{"compound": "Si(100)-(2×1), with one OH and one H on each dimer, and every OH on the same side of the row", "system": "band of the bend of OH bonded to Si (one mode per cell) at the reacting site after the step O-H* + MoO2Cl2 → O-MoO2Cl* + HCl, 1.2 nm² cell", "method": "rev-vdW-DF2", "remark": "not checked against measurements; the product may have lower forms", "integrated IR absorption intensity per cell, polarised along the surface normal [km/mol]": 4.5}
{"compound": "adsorbate-free Ru(0001)", "system": "band of the antisymmetric W-F stretch of F bonded to Ru and W (the higher in wavenumber of 2 such; one mode per cell) at the reacting site after the step WF6 → WF5* + F*, 1.0 nm² cell", "method": "GGA-PBEsol", "remark": "not checked against measurements; the product may have lower forms", "integrated IR absorption intensity per cell, polarised along the surface normal [km/mol]": 0.0}
{"compound": "α-cristobalite SiO2(101) with a single-silanol density of 4.9 nm⁻²", "system": "band of the Si-O stretch of OH bonded to Si (mixed with the motion of the slab's own bonds; bend of CH bonded to two C and Ir; one mode per cell) at the reacting site after the step O-H* + Ir(MeCp)(chd) → O-Ir(chd)* + MeCpH (chd = 1,3-cyclohexadiene), 1.6 nm² cell", "method": "rev-vdW-DF2", "remark": "not checked against measurements; the product may have lower forms", "integrated IR absorption intensity per cell, polarised along the surface normal [km/mol]": 19}
{"compound": "adsorbate-free Mo(110)", "system": "band of the skeletal bend at CH bonded to two C and two Mo (2 modes per cell) at the reacting site after the step RuCp2 → Ru(C5H5)* + C5H5*, 1.1 nm² cell", "method": "GGA-PBEsol", "remark": "not checked against measurements; the product may have lower forms", "integrated IR absorption intensity per cell, polarised along the surface normal [km/mol]": 0.1}
{"compound": "hydroxylated monoclinic HfO2(-111), with 2.3 terminal OH and 2.3 bridging OH per nm²", "system": "band of the skeletal bend at Mo bonded to five F and two O (mixed with the skeletal bend at Hf bonded to F and six O; the lower in wavenumber of 2 such; one mode per cell) at the reacting site after the step O-H* + MoF6 → O-MoF5* + HF, 1.3 nm² cell", "method": "GGA-PBEsol", "remark": "not checked against measurements; other bonds also changed, which the equation doesn't show; the product may have lower forms; less sure, as it couples to atoms that were held; rough, from few k-points", "infrared intensity per cell, sum of the two in-plane polarizations [km/mol]": 6.9}
{"compound": "bare a-InGaZnO4", "system": "band of the symmetric Zn-O stretch of O bonded to Al and three Zn (mixed with the motion of the slab's own bonds; one mode per cell) at the reacting site before the step AlMe2* → AlMe* + Me* (earlier: AlMe3 monomer dissociates at its bond to Me), 1.2 nm² cell", "method": "GGA-PBEsol", "remark": "not checked against measurements; one small patch, and a learned potential made the glass; less sure, as it couples to atoms that were held", "integrated IR absorption intensity per cell, polarised along the surface normal [km/mol]": 9.3}
{"compound": "adsorbate-free Ir(111)", "system": "band of the antisymmetric N-C stretch of CH3 bonded to N (mixed with the rock of CH3 bonded to N; the higher in wavenumber of 2 such; one mode per cell) at the reacting site before the step SiMe3* → SiMe2* + Me* (earlier: SiMe3(NMe2) dissociates at its bond to NMe2), 1.0 nm² cell", "method": "GGA-PBEsol", "remark": "not checked against measurements", "integrated IR absorption intensity per cell, polarised along the surface normal [km/mol]": 0.0}
{"compound": "Ge(100)-(2×1), with one H on each dimer atom", "system": "band of the antisymmetric N-C stretch of CH3 bonded to N (one mode per cell) at the reacting site after the step Ge-H* + SiMe3(NMe2) → Ge-NMe2* + SiHMe3, 1.3 nm² cell", "method": "GGA-PBEsol", "remark": "not checked against measurements; the product may have lower forms", "integrated IR absorption intensity per cell, polarised along the surface normal [km/mol]": 2.6}
{"compound": "Al2O3 (amorphous, surface OH: 7.2 nm⁻²)", "system": "band of the O-H stretch of hydrogen-bonded OH bonded to three Al (one mode per cell) at the reacting site before the step O-H* + HfCl4 → O-HfCl3* + HCl, 1.1 nm² cell", "method": "GGA-PBEsol", "remark": "not checked against measurements; one small patch, and a learned potential made the glass; other bonds also changed, which the equation doesn't show; rough, from few k-points", "infrared intensity per cell, sum of the two in-plane polarizations [km/mol]": 4300}
{"compound": "(0001) face of beta-Si3N4 carrying 6.0 NH2 sites and 6.0 NH sites per nm²", "system": "band of the free N-H stretch of hydrogen-bonded NH2 bonded to Si (the lower in wavenumber of 2 such; one mode per cell) at the reacting site after the step N-HfCl(NH2)2* + NH3 → N-Hf(NH2)3* + HCl (earlier: HfCl4 binds at N-H and loses Cl as HCl, then NH3 replaces the grafted group's Cl with NH2, releasing HCl (twice)), 1.5 nm² cell", "method": "GGA-PBEsol", "remark": "not checked against measurements; the product may have lower forms; rough, from few k-points", "infrared intensity per cell, sum of the two in-plane polarizations [km/mol]": 28}
{"compound": "bare anatase TiO2(101)", "system": "band of the Mo-O stretch of O bonded to Mo (one mode per cell) at the reacting site before the step MoO2Cl* → MoO2* + Cl* (earlier: MoO2Cl2 dissociates at its bond to Cl), 1.2 nm² cell", "method": "r2SCAN+rVV10", "remark": "not checked against measurements", "integrated IR absorption intensity per cell, polarised along the surface normal [km/mol]": 53}